Calculated properties

cubic intermetallic Y2IrNi (space group Fm-3m), (110)-oriented surface, thickness t = 7.1 Å by MACE-MPA-0 (machine-learned potential) => surface energy 1.09 J/m²
orthorhombic strontium bismuth oxide Sr2Bi2O7 (space group Imma), Ti incorporated on the Bi sublattice (site 1 of 2), on 1 of 8 sublattice sites by PBEsol => computed widest gap near the Fermi level 0.347 eV, computed gap between filled and empty levels 0.347 eV
monoclinic zirconium niobium nickel phosphide ZrNbNiP (space group P21/m), (010)-oriented surface, thickness t = 8.9 Å by r2SCAN+rVV10 => work function 3.87 eV
monoclinic Cd2Si2P3As (space group C2) by B1WC => computed widest gap near the Fermi level 1.996 eV, computed gap between filled and empty levels 1.996 eV